Simulation summary

Substitutional N on the Si site at the C-core 30° Shockley partial in CSi (F-43m, No. 216) (Burgers vector 1/6⟨112⟩, line along ⟨110⟩, glide plane (111), core structure: glide set, with its core atoms paired along the line, one defect per 12.3 Å of line) was studied in DFT-r2SCAN (remark: this method missed its lab check in Si), where its binding energy to the dislocation (positive if they attract, Fermi level at mid-gap, charge 0 at the core and +1 in the bulk) equals 1.32 eV, its binding energy to the dislocation (positive if they attract, charge +1) equals 0.78 eV and its binding energy to the dislocation (positive if they attract, charge 0) equals 1.81 eV.